DFT results

[PBEsol] Cl GB diffusion in bcc W (along the Σ3(112)[11̄0] STGB) (remark: the same calculation in r2SCAN missed its lab check; may depend on the cell's width; metastable, as the host can rebuild around the defect): activation energy difference relative to bulk diffusion, along the easiest direction = -0.71 eV, activation energy in the easiest direction minus the bulk value, plus the segregation energy = -1.41 eV
[RPBE] Mn diffusion along the Σ13 (431)[-111] symmetric tilt grain boundary in fcc Cu (remark: the same calculation in r2SCAN missed its lab check; may depend on the cell's width): activation energy difference relative to bulk diffusion, along the easiest direction = -0.31 eV, activation energy in the easiest direction minus the bulk value, plus the segregation energy = -0.58 eV
[PBEsol] Cl diffusion along the coherent interface of Ir(111) with Ru(0001), matched at 1:1 surface cells, rotated by 0°, Ru strained by 0.5% and 0.5% (remark: the same calculation in r2SCAN missed its lab check; an idealized interface; the defect probably lies lower away from the interface): activation energy difference relative to bulk diffusion, along the easiest direction = 0.49 eV, activation energy in the easiest direction minus the bulk value, plus the segregation energy = -0.18 eV
[RPBE] Zr diffusion along the coincidence interface of Cu(001) with TiN(001), matched at 13:9 surface cells, rotated by 33.7°, TiN strained by 1.5% and 1.5% (remark: the same calculation in r2SCAN missed its lab check; an idealized interface; may depend on the cell's width): activation energy difference relative to bulk diffusion, along the easiest direction = 0.22 eV, activation energy in the easiest direction minus the bulk value, plus the segregation energy = -1.11 eV